Calculations on Cu₃TiSe₄ (#215) with r²SCAN yield a shear modulus of 15.1 GPa, an E of 39.0 GPa, a transverse contraction ratio of 0.29, a density ρ of 5.16 g cm⁻³, an incompressibility K of 31.6 GPa and an elastic anisotropy index Aᵁ of 0.75.
Calculations on SrCaNi₄ (#216) with r²SCAN yield a shear modulus of 37.3 GPa, an E of 98.5 GPa, a transverse contraction ratio of 0.32, a density ρ of 6.35 g cm⁻³, an incompressibility K of 90.7 GPa and an elastic anisotropy index Aᵁ of 0.13.